Computed values

Cs4AuBr3 [Cmmm] | HSE06 | lattice constant a 10.44 Å | lattice constant b 14.75 Å | lattice constant c 5.211 Å
Ca2PbBr6 [C2/m], sheet, 2 layers | HSE06+D3 | mean distance to the nearest neighbour 2.927 Å | height between the outermost atoms 9.727 Å | mean spacing of the layers 6.458 Å
LaScNi2Ga2 [P-3m1], neutral Ga-on-Sc antisite, 24-atom cell | r2SCAN | mean outward shift of the defect site's first shell of neighbours -0.094 Å | largest shift of a host atom 0.397 Å
TiCu$_3$ [P6$_3$/mmc, hexagonal], (10$\bar{1}$0) face, 9.2 Å film | v2-sregTM | work function 4.12 eV
NbSi$_{26}$C$_{27}$ [F$\bar{4}$3m, cubic] | HSE06 | theoretical widest gap near the Fermi level 2.177 eV | theoretical gap between filled and empty levels 0.000 eV
Ta$_4$Ga$_2$N [Pbam, orthorhombic], (100) face, 10.8 Å film | r2SCAN | theoretical band gap 0.00 eV
α-titanium, substitutional Ga impurity (Ga$_\text{Ti}$), 5.56% Ga | PBEsol | density of states within about 0.4 eV of the Fermi level 1.222 states/eV per atom
Cd$_2$Zn$_2$SeTe$_3$ [P3m1, trigonal], substitutional Bi on the Te site (Bi$_\text{Te}$) (site 2 of 3), 1 in 12 | HSEsol | theoretical gap between filled and empty levels 0.000 eV
Fe$_2$PdNi$_6$ [C2/m, monoclinic] | PBEsol+DMFT | largest lasting moment of a d shell in the paramagnet 2.534 μB | largest instantaneous moment of a d shell 2.754 μB
CoRhAs$_2$ [Pmn2$_1$, orthorhombic] | HSE06 | density of states within about 0.4 eV of the Fermi level 0.360 states/eV per atom
InGaB$_2$As$_4$ [Cm, monoclinic] | PBEsol | volume 18.8 Å³ per atom
YTlSeTe [P$\bar{6}$m2, hexagonal] | HSE06 | formation energy -1.41 eV per atom
scandium(III) telluride [C2/c, monoclinic] | HSE06 | theoretical band gap 0.58 eV
HfPtZn [Cmcm, orthorhombic] | PET-MAD-S 1.6 (machine-learned potential) | lowest optical phonon at the zone centre (negative if imaginary) 97.02 cm⁻¹
SrAu$_2$Ag$_2$ [I4/mmm, tetragonal] | r2SCAN | formation energy -0.43 eV per atom
CaCoAsO4F [C2/c], neutral Ca vacancy, 32-atom cell | HSE06 (remark: doubtful) | theoretical widest gap near the Fermi level 0.864 eV